HSE06+D3 run on orthorhombic SiSe (Cmc2_1, no. 36), 2D sheet, 3-layer stack (remark: doubtful) finished: electron affinity = 4.16 eV
DFT (r2SCAN) run on monoclinic Mg7PbGe4 (C2/m, no. 12), near configuration finished: density of states within about 0.4 eV of the Fermi level = 0.265 states/eV per atom
r2SCAN+D3(BJ) run on NbWMoSe6 (Cm), sheet, 1 layer finished: cleavage energy = 0.50 J/m²
HSE12s run on Ca6SiGeO2 (Fm-3m) (remark: doubtful: the cell and its end members may not have kept one structure) finished: energy of mixing from Ca3GeO and Ca3SiO in the Pm-3m structure = 0.089 meV/atom
PBEsol+D3 run on monoclinic K2HgTe2(010) (C2/m, no. 12), 10.6 Å thick film (remark: doubtful: it includes the strain energy of another functional's geometry) finished: surface energy = 0.22 J/m²
hybrid DFT (HSE06) run on monoclinic Ag2Te2Se (C2/m, no. 12) (remark: doubtful: it includes the strain energy of another functional's geometry) finished: energy of formation = 0.05 eV per atom
HSEsol run on CoPdNi4 (C2/m) finished: theoretical band gap = 0.00 eV
DFT-PBEsol run on Pd4Ge4Se3S (P1) finished: energy of mixing from PdGeS and PdGeSe in the Pca21 structure = 7.018 meV/atom
DFT-PBEsol run on CoPdSi (P4/nmm), Ga substituting for Si, 1 in 8 (remark: doubtful) finished: spin polarisation near the Fermi level = -27.52 %, net spin moment of the cell = 2.623 μB
r2SCAN+SOC run on AgCu4Al3 (Pmma) finished: density of states within about 0.4 eV of the Fermi level = 0.227 states/eV per atom
hybrid DFT (HSE06) run on tetragonal PdNiP(100) (P4/nmm, no. 129), 3.6 Å thick film (remark: doubtful: it includes the strain energy of another functional's geometry) finished: surface energy = 1.12 J/m²
DFT (LDA) run on 3R-AgInO2, point defect Se_Ag, on 1 of 16 sublattice sites (remark: doubtful: it includes the strain energy of another functional's geometry) finished: substitution energy = 0.50 eV
PET-OMat-S (machine-learned potential) run on monoclinic Ta5NbC3Se6 (Cm, no. 8) (remark: doubtful: it includes the strain energy of another functional's geometry) finished: energy of formation = -0.80 eV per atom
DFT (r2SCAN) run on monoclinic Y4CoAg(100) (C2/c, no. 15), 4.1 Å thick film finished: work function = 2.82 eV
hybrid DFT (HSE06) run on Sr5Ag3 (Fmmm), La substituting for Sr (4-fold site), 1 in 20 finished: substitution energy = 0.25 eV
GW (G₀W₀@r2SCAN) run on langasite-type Ca3Al3Si2NbO14 finished: theoretical widest gap near the Fermi level = 6.576 eV, theoretical gap between filled and empty levels = 6.576 eV
v2-sregTM run on A15 V3Au, point defect Co_Au, on 1 of 8 sublattice sites finished: density of states within about 0.4 eV of the Fermi level = 1.366 states/eV per atom
SCAN+rVV10 run on trigonal Li2UN2(10-11) (P-3m1, no. 164), 10.5 Å thick film finished: work function = 2.81 eV
DFT (r2SCAN) run on hexagonal Cu10Sn3 (P6_3/m, no. 176), point defect Au_Cu (site 2 of 4), on 1 of 20 sublattice sites finished: density of states within about 0.4 eV of the Fermi level = 0.221 states/eV per atom
DFT (r2SCAN) run on hexagonal Mg2CoAl3 (P6_3/mmc, no. 194), point defect V_Mg⁰, supercell size: 36 atoms, reference: pure elements finished: defect formation energy = 1.79 eV
DFT-PBEsol run on trigonal LiGaPb2O6(10-10) (P-31m, no. 162), 18.7 Å thick film finished: electron affinity = 6.32 eV
hybrid DFT (HSE06) run on monoclinic SrPt2In2(010) (C2/m, no. 12), 8.8 Å thick film (remark: doubtful: it includes the strain energy of another functional's geometry) finished: surface energy = 0.93 J/m²
PBEsol+D3(BJ) run on trigonal Cd2ZnSSe2 (P3m1, no. 156), point defect V_Se⁰ (site 2 of 4), supercell size: 36 atoms, reference: pure elements (remark: doubtful: it includes the strain energy of another functional's geometry) finished: defect formation energy = 2.67 eV
HSE12 run on tetragonal MgV2Rh3(110) (P4/mmm, no. 123), 8.0 Å thick film finished: theoretical band gap = 0.00 eV
rMS-RPBEl run on AgAuSn8 (P2/c) finished: theoretical band gap = 0.00 eV
hybrid DFT (HSE06) run on tetragonal Y2Ni4Ga3Si (P-4m2, no. 115), point defect Ga_Ni⁰ (site 1 of 3), supercell size: 30 atoms, reference: pure elements (remark: doubtful: it includes the strain energy of another functional's geometry) finished: defect formation energy = -0.10 eV
DFT (r2SCAN) run on BaSnCuSe3, thin (001)-oriented layer, thickness t ≈ 9 Å (ordered-cell indices), Te substitution at the outermost Se sites finished: density of states within about 0.2 eV of the Fermi level = 0.264 states/eV per atom
hybrid DFT (HSE06) run on tetragonal BaSr3S4(110) (P4/mmm, no. 123), 9.1 Å thick film finished: theoretical smallest direct gap = 3.360 eV
DFT-PBEsol run on BaPt2Zn4, thin (100)-oriented layer, thickness t ≈ 8 Å (ordered-cell indices) finished: work function = 3.94 eV
r2SCAN+SOC run on trigonal MgY2Rh3(10-10) (P-3m1, no. 164), 4.0 Å thick film (remark: doubtful) finished: density of states within about 0.2 eV of the Fermi level = 0.511 states/eV per atom
HSEsol run on monoclinic MnTa2S6 (C2/m, no. 12), 2D sheet, 1-layer-thick film finished: net moment = 0.11 μB per atom
hybrid DFT (HSE06) run on cubic CsLiSeO4 (F-43m, no. 216) (remark: doubtful) finished: hole mass (harmonic mean over directions) = 2.801 m_e